First-principles data

formula; space group; system; theory; donor level below the CBM (DD-RSH-CAM) [eV]; DD-RSH-CAM acceptor transition level of the defect relative to the valence band maximum [eV]; DD-RSH-CAM energy separation between the deepest defect level and the nearer of the VBM and CBM [eV]
C2S2F4; Pbca; Ga_C; the study of a defect in DD-RSH-CAM (with r²SCAN+rVV10's lattice and size correction); 5.81; 2.66; 2.66